{"formula": "gaseous Ru(EtCp)Me(CO)2", "case": "name: dicarbonyl(ethylcyclopentadienyl)(methyl)ruthenium", "xc": "ωB97X-D3(BJ)", "shortest center-to-ligand Ru-C distance [Å]": 1.866, "longest Ru(center)–C(ligand) distance [Å]": 2.288, "smallest angle between two Ru–C bonds at the same Ru atom [deg]": 86, "maximum C-Ru-C angle [deg]": 92, "smallest C-Ru-EtCp angle [degrees]": 120, "largest C-Ru-EtCp angle [degrees]": 129}
{"formula": "substitutional Cl on the Si site 3.5 Å below the Ni-terminated δ-Ni₂Si(100) surface", "case": "indexed with b < a < c", "xc": "rev-vdW-DF2", "remark": "metastable, as a structure with a displaced host atom lies lower", "height h of Cl above the top atoms of the bare surface [Å]": -2.92, "Cl displacement from the ideal lattice site [Å]": 0.66, "distance from the chlorine atom to its nearest nickel neighbor [Å]": 2.22, "net Bader charge of Cl [e]": -0.53, "maximum relaxation distance of any host atom [Å]": 0.63}
{"formula": "gaseous TaCl2I", "case": "name: dichloroiodotantalum", "xc": "ωB97X-D3(BJ)", "remark": "a ground state's spin is unsure", "Ta(center)–Cl(ligand) distance [Å]": 2.272, "Ta–I distance [Å]": 2.616, "chlorine–tantalum–chlorine angle [deg]": 131, "angle Cl-Ta-I [deg]": 115}
{"formula": "indium gallium oxide (amorphous, 1 In per 1 Ga)", "case": "O atom (bonded to 2 In and 1 Ga at 1.89 to 2.10 Å), quenched sample no. 2, free of defects", "xc": "LAK on r2SCAN geometries", "remark": "such values missed their lab check; a learned potential made the glass", "electric quadrupole coupling constant C_Q of the O-17 nucleus [MHz]": 3.79}
{"formula": "low-density a-InGaZnO₄ (ρ = 4.75 g/cm³)", "case": "In atom (with a share of the trapped electrons; neighbours O at 2.15 and 2.28 Å; nearest metal In at 3.42 Å; 3.87 Å from the defect) at an O vacancy holding one H (charge -1; as H on metal; the missing O was bonded to 1 Ga and 2 Zn; nearest metals Ga at 1.8 Å, Zn at 2.3 Å, Zn at 2.7 Å, In at 3.1 Å and Ga at 3.8 Å)", "xc": "LAK on r2SCAN geometries", "remark": "such values missed their lab check, which had only other elements; a learned potential made the glass; metals trap two of the electrons, and in HSE06 such forms are almost never as stable as charge +1; the sign means little, as η is near 1", "¹¹⁵In quadrupolar coupling constant C_Q [MHz]": 376, "quadrupole asymmetry parameter η": 0.91}
{"formula": "orthorhombic Pca2_1 HfO₂ with Y and Si on 6.25% and 3.12% of the cation sites and compensating V_O on 1.56% of the O sites", "case": "zero external stress, single Hf₂₉Y₂SiO₆₃ SQS cell, concerted ferroelectric switching by O migration across the cation layers via Pbcm", "xc": "r2SCAN+rVV10", "transition-state cell volume normalized per cation site [Å³]": 32.58, "computed band gap (at the transition state) [eV]": 4.22}
{"formula": "amorphous In-Ga-Zn oxide (In:Ga:Zn = 4:2:3)", "case": "O atom (bonded to 3 In and 1 Zn; 3.03 Å from the defect) at an O vacancy holding one H (charge +1; as H on metal; the missing O was bonded to 1 In, 1 Ga and 2 Zn; nearest metals Zn at 1.9 Å, Zn at 2.0 Å, Ga at 2.9 Å, Ga at 3.0 Å and In at 3.7 Å)", "xc": "r²SCAN", "remark": "such values missed their lab check; a learned potential made the glass; includes a lasting rearrangement of the glass", "electric quadrupole coupling constant C_Q of the O-17 nucleus [MHz]": 2.69, "quadrupole asymmetry parameter η": 0.75}
{"formula": "aqueous conversion of [Cd(HO2)(H2O)5]⁺ (octahedral, singlet, ligand bound by 1 O, protonated at O) to [Cd(H2O2)(OH)(H2O)4]⁺ (octahedral, singlet, ligand bound by 1 OH, protonated at O and coordinated O)", "case": "balanced by liquid water; ligand, in any protonation state: peroxide", "xc": "PBE0-D3(BJ)/SMD//B3LYP-D4 with no outer waters", "remark": "not checked against measurements; a structure keeps a stray imaginary mode", "Gibbs energy change under standard-state conditions at 25 °C [kJ/mol]": -4.3}
{"formula": "B-doped Si₃Ge (P-4m2, 1.56% of Ge sites substituted, 1.9×10²⁰ cm⁻³)", "case": "ordered alloy supercell, periodic charge-neutral doping, pristine r2SCAN lattice constants, SOC not included", "xc": "r²SCAN", "remark": "not checked against measurements", "free-hole count per dopant": 1}
{"formula": "CaTiO₃ crystallized in a perovskite lattice", "case": "(110) film at +2% biaxial strain, space group Pna21, pseudocubic axes a ≤ b, single domain at 0 K and fixed strain", "xc": "r2SCAN+rVV10 with PBEsol's Born charges and ε∞", "remark": "this method missed its lab check; the cell is polar, so this may be a frozen ferroelectric's response; r2SCAN+rVV10 overestimates undoped CaTiO3's permittivity", "large-signal ε_r (E ⊥ film plane, ±1 MV/cm)": 177, "change in out-of-plane polarization from 0 to 1 MV/cm [μC/cm²]": 15.55, "energy stored per unit volume at a through-thickness field of 1 MV/cm [J/cm³]": 6.87}
{"formula": "Al", "sg": "Fm3̄m", "case": "Al di-vacancy", "xc": "PBEsol", "remark": "the same calculation in r2SCAN missed its lab check on diffusion in compounds, but not in pure metals", "E_form [eV]": 1.52}
{"formula": "monoclinic ZrO₂", "case": "lanthanum substituting for zirconium (La_Zr), charge 0, spin 1/2, about C1 symmetry, nucleus: Zr with 7 O at 2.06 to 2.26 Å, 6.83 Å from the atom with the most spin", "xc": "DD-PBE0 on HSE06 geometries", "remark": "a lower, rearranged state exists", "quadrupole interaction constant eQV_zz/h for zirconium-91 [MHz]": -22.2, "atomic spin population (Voronoi partitioning) [electrons]": 0.000}